[GGA-PBEsol] tetragonal ordered Mg0.2Cd0.8Te [No. 119], ε_biax = -1% in the (001) plane: volume = 33.8 A^3/atom
[AM05] tetragonal Ga2ZnSe4 [No. 111]: volume = 23.8 A^3/atom